Computed values

We ran spin-polarised G₀W₀@r2SCAN on orthorhombic CrOF (Pmmn, No. 59) (start: r²SCAN) and found that its r²SCAN-based G₀W₀ offset of the lowest unoccupied d level above the conduction band edge is 0.00 eV.

We ran optB86b-vdW on tetragonal K2HgO2 (I4/mmm, No. 139) and found that its density ρ is 4.89 g/cm³ and its energy relative to competing phases is -225 meV per atom.

When Zr5Al3C (P63/mcm) is calculated with r²SCAN, the modulus of rigidity (G) is 68 GPa and the Young modulus is 168 GPa.

We ran r2SCAN+rVV10 on monoclinic InAsTe3 (P2_1/c, No. 14) (elements: metals) and found that its minimum site-exchange energy of two unlike atoms is 0.10 eV.